| crystal | symmetry | system | method | median mean free path of heat-carrying phonons [nm] | median speed of heat-carrying phonons [km/s] | median heat-carrier lifetime [ps] |
|---|---|---|---|---|---|---|
| SrMo2O2(P2O7)2 | #14 | at a temperature of 300 K | r2SCAN+U | 10 | 2.7 | 4.0 |
| Zn2Cr3O8 | P63mc | at 300 K | r2SCAN+U | 50 | 3.7 | 10 |